Calculated properties

Calculations on orthorhombic BaCu2TiS4 [No. 23] (at 4.5 GPa) with HSE06 yield a theoretical smallest direct gap of 1.335 eV and a hole effective mass (harmonic mean over directions) of 0.394 m_0. Calculations on BaAu2SnSeO3 [P1] with PBEsol yield a theoretical smallest direct gap of 0.866 eV.